First-principles data

formula  space group  functional  result
intermetallic Zr3Zn  Pmmm  HSE06  DOS near EF (about ±0.2 eV) 0.828 states/eV per atom; polycrystalline shear modulus in the Voigt-Reuss-Hill approximation 25.78 GPa; polycrystalline Young's modulus (Hill) 70.27 GPa; Poisson's ratio (Voigt–Reuss–Hill average) 0.363; polycrystalline longitudinal sound velocity 4.201 km s⁻¹; polycrystalline shear wave velocity 1.950 km s⁻¹
SnGe3Se3Te  Pm  r²SCAN+rVV10  hole effective mass (harmonic mean over directions) 0.381 m_e